Simulation summary

HSE06 + SOC run on Mg0.3125Zn0.6875O/Mg0.25Cd0.125Zn0.625O on GaN(10−10) (remark: this method failed a lab check: barrier for holes) finished: valence-band offset (Mg0.3125Zn0.6875O minus Mg0.25Cd0.125Zn0.625O) = -0.0306 eV
r²SCAN+rVV10 with HSE06 band edges run on tetragonal tin monoxide (001)/tetragonal copper zinc germanium selenide (001) interface finished: valence-band offset (SnO minus Cu2ZnGeSe4) = 0.387 eV, conduction-band offset (SnO minus Cu2ZnGeSe4) = -0.166 eV
r²SCAN+rVV10 with HSE06 band edges run on cubic zinc selenide (111)A/orthorhombic La3TaO7 (110) interface finished: valence-band offset (ZnSe minus La3TaO7) = 1.59 eV, conduction-band offset (ZnSe minus La3TaO7) = -0.994 eV
r²SCAN+rVV10 run on trigonal magnesium bromide (0001) on tetragonal tin monoxide (001) finished: work of separation = 0.170 J m⁻², shortest distance across the interface = 3.95 Å, interfacial dipole = -0.121 eV